First-principles data

At the HSE12s level, a slab cut parallel to the (111) plane of K2VBr6 (slab thickness of about 12 Å, surface indexed in the ordered cell) shows a net spin moment of 0.11 μ_B/atom.

At the r²SCAN level, a Nb4VSn2(0001) slab in R-3m (thickness t = 13.1 Å) shows a net spin moment of 0.08 μ_B/atom.

At the PBEsol level, a RhCo3Pt(11-20) slab in R3m (thickness t = 6.5 Å) shows a net spin moment of 1.26 μ_B/atom.

According to PBEsol, a Co2Al(100) slab in Cmmm (thickness t = 8.0 Å) has a net spin moment of 0.70 μ_B/atom.

According to HISS, YFe4As2 in P42/mnm has a net spin moment of 1.55 μ_B/atom.

At the HSE03 level, a Cr2Hf2C3(001) slab in C2/m (thickness t = 4.8 Å) shows a net spin moment of 0.76 μ_B/atom.

At the HSE06 level, a slab cut parallel to the (100) plane of YMn2GeSi (thickness ≈ 8 Å) shows a net spin moment of 1.42 μ_B/atom.

According to PBEsol, a Sc5IrIn4(110) slab in P4/mmm (thickness t = 8.9 Å) (remark: doubtful: a missing or small moment may come from starting with too little spin, or none) has a net spin moment of 0.01 μ_B/atom.

At the r²SCAN level, a TaCo2Ga(110) slab in Fm-3m (thickness t = 8.3 Å) (remark: doubtful) shows a net spin moment of 0.32 μ_B/atom.

According to PBEsol, the (11-20) surface of PdNi5 in P-6m2 (3.8 Å film) has a net spin moment of 0.69 μ_B/atom.

At the PBEsol level, the (100) surface of BaLaFeO4 in I4mm (9.4 Å film) shows a net spin moment of 0.57 μ_B/atom.

According to PBEsol, Ti4MnBi2 in I4/mcm has a net spin moment of 0.07 μ_B/atom.

At the PBEsol+SOC level, Nb2MnRu3 in P4/mmm shows a net spin moment of 0.72 μ_B/atom.

At the r²SCAN level, a Co2Ag3Cu(11-20) slab in P3m1 (thickness t = 5.4 Å) shows a net spin moment of 0.64 μ_B/atom.

According to r2SCAN+rVV10, the (100) surface of FePd3Cu in Cmcm (5.8 Å film) has a net spin moment of 0.88 μ_B/atom.

According to LDA, the (10-10) surface of CrGe in P6/mmm (5.7 Å film) has a net spin moment of 0.61 μ_B/atom.

According to PBEsol, Tl4Cr2F2I3Cl3 in C2 has a net spin moment of 0.57 μ_B/atom.

At the HISS level, a CrAu8Ag2(100) slab in P-1 (thickness t = 9.8 Å) (remark: not the ground state) shows a net spin moment of 0.41 μ_B/atom.

According to PBEsol, a RhPdNiAl(110) slab in F-43m (thickness t = 4.2 Å) has a net spin moment of 0.22 μ_B/atom.

According to EV93, U4Ir4TlIn in P4/m has a net spin moment of 0.59 μ_B/atom.

At the PBEsol level, a Ni4ZnO5(001) slab in Immm (thickness t = 7.3 Å) (remark: not the ground state) shows a net spin moment of 0.52 μ_B/atom.

According to PBEsol, a RhCo2NiAl4(10-10) slab in R-3m (thickness t = 5.9 Å) has a net spin moment of 0.00 μ_B/atom.

At the PBEsol level, a Cu2InFeSe4(100) slab in I-42m (thickness t = 14.1 Å) shows a net spin moment of 0.43 μ_B/atom.

At the HISS level, a slab cut parallel to the (100) plane of NbMo2Al8 (thickness t ≈ 14 Å (ordered-cell indices), Co substitution at the outermost Al sites) shows a net spin moment of 0.11 μ_B/atom.

According to HSE06, a nanosheet of NiBi2F8 in C2/m (2 layers thick) (remark: not the ground state) has a net spin moment of 0.18 μ_B/atom.

At the r2SCAN+SOC level, NaCl-type DyS (remark: not the ground state) shows a net spin moment of 2.21 μ_B/atom.

At the r2SCAN+rVV10 level, a Pd2Ni(001) slab in Immm (thickness t = 12.2 Å) shows a net spin moment of 0.57 μ_B/atom.

At the PBEsol level, a Ti4VIr3(100) slab in I4/mmm (thickness t = 4.3 Å) shows a net spin moment of 0.29 μ_B/atom.

According to r²SCAN, an In2MnNiO6(010) slab in P2_1/c (thickness t = 10.6 Å) has a net spin moment of 0.50 μ_B/atom.

At the PBEsol level, the (100) surface of NpCu2Ge2 in I4/mmm (6.0 Å film) shows a net spin moment of 0.88 μ_B/atom.

At the r2SCAN+rVV10 level, WCo4Al in P-3m1 shows a net spin moment of 1.12 μ_B/atom.

At the v2-sregTM level, a slab cut parallel to the (001) plane of MnAsSe (slab thickness of about 8 Å, surface indexed in the ordered cell) (remark: doubtful) shows a net spin moment of 0.42 μ_B/atom.